a-In-Zn-O (cation ratio In:Zn = 5:1), O atom (bonded to 4 In at 2.14 to 2.39 Å), defect-free, melt-quenched sample 6 by HSE06 on r2SCAN geometries (remark: such values missed their lab check; a learned potential made the glass) => ¹⁷O NMR quadrupolar coupling parameter C_Q 2.22 MHz
OH-terminated α-cristobalite SiO2(101) with 4.9 OH nm⁻² as single silanols, reaction O-GaCl2* + H2O → O-GaCl(OH)* + HCl (co-reactant's ligand exchange; following O-H* + GaCl3 → O-GaCl2* + HCl; the grafted Ga is bonded to one O and one OH of the surface), in-plane supercell area of 1.63 nm² by rev-vdW-DF2//r2SCAN+rVV10 (remark: not checked against measurements) => energy change on reactant adsorption (adsorbed minus separated) -0.90 eV, energy of the separated products relative to the separated reactants 0.44 eV, relative energy of the adsorbed product state before desorption (separated reactants = 0) 0.25 eV, energy required to desorb the gaseous product 0.19 eV
antimony substituted for silicon at the (114)[1-10] symmetrical tilt grain boundary in C11b-structured WSi2, solute swapped for a Si atom 2.6 Å from the plane of the boundary, one per 0.82 nm² of boundary area by r2SCAN (remark: not checked against measurements) => segregation energy from substitutional solution in the WSi2 bulk (negative when the solute is bound) -0.18 eV
TiN(001)/m-HfO2(010)/TiN(001) stack with 3.7 excess O nm⁻² and an interstitial F, located in the electrode at a distance of 2.3 Å from interface #1, areal concentration 9.4×10¹³ cm⁻² by HSE06 (remark: one site in one model; the defect moves or rebonds away from this site; not checked against measurements) => defect formation energy at the electrode Fermi level, referenced to F2 molecules 1.40 eV
a-In-Ga-O (cation ratio In:Ga = 1:2), O atom (bonded to 1 In and 2 Ga; 2.91 Å from the defect) at an O vacancy (charge 0; the missing O was bonded to 1 In and 3 Ga; nearest metals Ga at 1.6 Å, Ga at 1.7 Å, Ga at 2.3 Å, In at 2.7 Å and Ga at 3.2 Å) by LAK on r2SCAN geometries (remark: such values missed their lab check; a learned potential made the glass) => ¹⁷O NMR quadrupolar coupling parameter C_Q 5.39 MHz
hydroxylated m-HfO2(-111) with 2.3 terminal and 2.3 bridging OH groups per nm², band of the rock of CH2 bonded to Al and C (mixed with the Al-O stretch of OH bonded to Al and Hf; bend of OH bonded to Al and Hf; the higher in wavenumber of 2 such; one mode per cell) at the reacting site after the step O-H* + AlEt3 → O-AlEt2* + C2H6, in-plane cell area of 1.3 nm² by rev-vdW-DF2 (remark: such values missed their lab check in r2SCAN+rVV10; the product may have lower forms) => harmonic frequency 619 cm^-1
interstitial hydrogen near the interface between HfO2 and Ge(001), 5.3 Å into the Ge from interface 2, the lower (001) face of Ge against HfO2, bonded to 2 Ge at charge +1, bonded to 1 Ge at charge -1, Fermi level at the VBM of Ge, against H2 molecules by r2SCAN (remark: one site in one model; not checked against measurements) => defect formation energy E_f for q = 0 1.57 eV, defect formation energy E_f for q = -1 1.69 eV
V_O near the a-La2O3/a-HfO2 interface, z = 2.3 Å into a-La2O3 (z = 0 at interface 1), bonding neighbors: 4 La by HSE06 (remark: one site in one model) => M_tot (spin) for charge state +2 0.00 Bohr magnetons, R_min(La-La) across the vacancy (charge +2) 3.72 Å
a-Ga-Zn-O (cation ratio Ga:Zn = 1:1), Zn atom (bonded to 5 O; 3.96 Å from the defect) at an O vacancy holding one H (charge -1; as H on metal; the missing O was bonded to 1 Ga and 3 Zn; nearest metals Zn at 1.7 Å, Ga at 1.7 Å, Zn at 1.8 Å, Zn at 2.1 Å and Zn at 3.7 Å) by r2SCAN (remark: such values missed their lab check; a learned potential made the glass; it may ionize in a larger cell; metals trap two of the electrons) => ⁶⁷Zn C_Q -21.8 MHz, EFG asymmetry parameter η 0.86
InP in F-43m, Ge on P's site at the P core of the 90° Shockley partial, Burgers vector 1/6⟨112⟩, line along ⟨110⟩, glide plane (111), core structure: glide set, with the double-period reconstruction, one defect per 16.7 Å of line by r2SCAN (remark: this method missed its lab check in Si; includes the potential of a charged line, which depends on the cell) => binding energy to the dislocation in charge state -1 (positive = attractive) 1.01 eV
gaseous CuCp(OH), name: (cyclopentadienyl)(hydroxo)copper by binary-encounter-Bethe (BEB) theory on G0W0 levels//ωB97X-D3(BJ) (remark: not checked against measurements) => total electron ionization cross section at 70 eV 16.3 Å², total electron ionization cross section at 100 eV 16.5 Å², total electron ionization cross section at 200 eV 14.2 Å², total electron ionization cross section at 500 eV 9.07 Å², total electron ionization cross section at 1000 eV 5.73 Å²
adsorbate-free wurtzite-structure ZnO(10-10), ordered monolayer of the phosphonic acid C11H25O3P (R-PO(OH)2 → RPO3H* + H*, R = undecyl, H* on a surface anion), surface density 2.98 molecules per nm², 1 in each cell by rev-vdW-DF2 (remark: this kind of calculation missed its lab check; such tilts were far too large) => chain tilt with respect to the substrate normal 58 deg